Simulation summary

Calculations on nickel on the ruthenium site in tetragonal Y2RuCo intermetallic (P4/mmm, no. 123) (1 in 8) with DFT-HSE06 yield a density of states within about 0.4 eV of the Fermi level of 0.385 states/eV per atom.

Calculations on a neutral missing titanium atom (next to 8 Ni and 6 Ti) in tetragonal Ti3MoNi2 intermetallic (P4/mmm, no. 123) (24-atom cell) with DFT (LDA) yield a density of states within about 0.4 eV of the Fermi level of 1.008 states/eV per atom.